DFT results

Compound	Symmetry	Case	Method	γ<sub>surf</sub> [J/m^2]
Zr<sub>2</sub>Pt<sub>2</sub>GaSb	I-42d, tetragonal	(110) surface, slab thickness = 4.4 Å	PET-OMAD-S (machine-learned potential)	1.7